First-principles data

HSE06 gives YSbV2O8 (P2) an average nearest-neighbor distance at the 4-coordinate Y site of 2.270 Å.
r2SCAN gives SnPbYI7 (Cm) an average nearest-neighbor distance at the 4-coordinate Y site of 3.031 Å.
r²SCAN+D3(BJ) gives Y4O4I3Br (Cm) an average nearest-neighbor distance at the 4-coordinate Y site of 2.243 Å.